Computed values

We ran DFT-HSE06 on Ag4S2Se3Sn2Te in P1 (remark: doubtful: it includes the strain energy of another functional's geometry) and found that its energy relative to the composition-weighted average of Ag2SnSSe2 and Ag2SnSTe2 in their Cmc21 forms is 2.135 meV per atom. We ran r2SCAN+rVV10 on S2V in R-3m and found that its volume per atom is 18.0 A^3/atom. We ran optB88-vdW on C6N4 in P21/c (at 0.5 GPa) and found that its calculated band-gap energy is 2.06 eV. When Al3Co2 in P-3m1 is calculated with DFT-HSE06 (remark: without LO-TO splitting), the highest optical phonon frequency at Γ is 384 1/cm.